Computed values

the aqueous cleavage of the Si-N bond of Si(NHSiH3)2(OH)-NHSiH3 (a cluster model of silicon nitride) by water (helped by ethylenediamine), 3 further explicit waters, etchant at 1 mol/L, associative path / LC-ωPBE-D3(BJ)/SMD//B3LYP-D4 (remark: this method missed its lab check) / reactant-complex free energy at 25 °C, referenced to the free reactants 10.5 kJ/mol / ΔG_TS1 relative to the sum of the isolated reactants (Si–O bond making, T = 25 °C) 65.3 kJ/mol / relative Gibbs energy of intermediate 1 (adduct, 25 °C, separated reactants = 0) 56.5 kJ/mol / ΔG(separated reactants → adduct Int2) at 25 °C 46.2 kJ/mol / free energy of the third activated complex (H transfer) relative to the sum of the individual reactant free energies at 25 °C 60.9 kJ/mol / Gibbs energy ΔG at 25 °C of the third intermediate (an adduct) referenced to infinitely separated reactants 33.1 kJ/mol
Si(111), with one H on each top Si atom, etch step (*Si)GeH2(OH) → *SiH + GeH(OH)(g) (GeH(OH) leaving), 1.15 nm² cell / HSE06-D3(BJ)//r2SCAN+rVV10 (remark: r2SCAN+rVV10 missed its lab check on barriers) / activation energy 1.56 eV / reverse barrier from the adsorbed products 0.45 eV / overall energy barrier (largest increase from any state to a subsequent one, including desorption) 1.60 eV
monoclinic hafnium dioxide, hydrogen interstitial next to the fluorine interstitial, charge +1, C1 symmetry, local vibrational mode: the 3rd highest of 3, a bend or wag of H across its bond to O / PBEsol at r2SCAN's lattice (remark: may lie within the host's longitudinal optical band) / wave number within the harmonic approximation 832 cm⁻¹
free-standing θ-Al2O3(010) slab (C2/m) with 5 cation layers, indices based on a 11.8 × 2.9 × 5.6 Å unit cell, bare surfaces / one-shot HSE06 on r2SCAN+rVV10 orbitals and geometries (remark: not checked against measurements; it may have no barrier to the lower form; only metastable; the k-mesh can miss a band edge) / ionization energy (IE) on the side with the higher vacuum energy 7.43 eV / ionization energy of the surface with the lower vacuum level 6.50 eV / electron affinity χ on the side with the higher vacuum level 3.50 eV / electron affinity Eea of the termination with the lower vacuum energy 2.58 eV / calculated energy band gap (counting any surface states) 3.93 eV
Mo(110), with half a layer of O in threefold hollows (2×1), C atom (bonded to H, N and C; one of 2 alike) of intact adsorbed pyridine, coverage 0.89 per nm² / r2SCAN ΔSCF on r2SCAN+rVV10 geometries (remark: not checked against measurements) / core-level C 1s binding-energy shift (relative to C bonded to H, N and C in gaseous pyridine, after adding the adsorbate-free surface's work function) -1.11 eV / initial-state part of the C 1s shift (relative to C bonded to H, N and C in gaseous pyridine, after adding the adsorbate-free surface's work function) 2.05 eV / final-state (screening) part of the C 1s shift (relative to C bonded to H, N and C in gaseous pyridine, after adding the adsorbate-free surface's work function) -3.16 eV
isolated neutral Tc–Lu atom pair, lowest state identified, atoms colliding head-on, vs. initial relative kinetic energy / scalar-relativistic CCSD(T) (remark: not checked against measurements; less sure, as one determinant describes the pair poorly) / minimum internuclear distance at a collision energy of 1 eV 1.791 Å / minimum internuclear distance at a collision energy of 3 eV 1.708 Å
an isolated pair of neutral K and Pb atoms, lowest electronic state found, spin-unrestricted / scalar-relativistic CCSD(T) (remark: less sure, as one determinant describes the pair poorly; unlike r2SCAN's) / number of spin-up minus spin-down electrons with the atoms 0.5 Å apart 1
Sb_3 on single-layer WS2, before reaction with the surface / r2SCAN+rVV10 (remark: this method missed its lab check; a much lower form may have been missed; the heaped form may be barely stable, or a saddle) / energy of the heaped or upright form less the flat-lying form 1.33 eV